Calculated properties

SnO (space group Pmn21, No. 31), two-dimensional structure, 4 layers thick by r2SCAN+rVV10 → electron affinity (EA) 3.31 eV [experiment: SnO (P4/nmm): electron affinity = 3.8 eV (printed film about 4 nm thick, UPS)]
GeBiAsSe4, two-dimensional structure by r2SCAN (remark: doubtful) → electron affinity (EA) 4.80 eV
KCaCO3F, film, in (11-20) orientation,, roughly 8 angstroms thick by PBE+D4 → electron affinity (EA) 1.83 eV
In2Ga2AlAs5 (space group Imm2, No. 44), (100)-oriented surface, thickness t = 8.2 Å by PBEsol → electron affinity (EA) 4.06 eV
KBiS2 (space group R-3m), (10-10) surface, 7.2 Å film by PBEsol → electron affinity (EA) 4.24 eV
ScCl3 (space group R-3, No. 148), two-dimensional structure, 4 layers thick by LDA → electron affinity (EA) 4.56 eV
Sn2Ge2TeSe3, sheet by PBEsol (remark: doubtful) → electron affinity (EA) 3.42 eV
BeCl2 (space group P-3m1, No. 164), two-dimensional structure, 2 layers thick by HSE06 → electron affinity (EA) 1.17 eV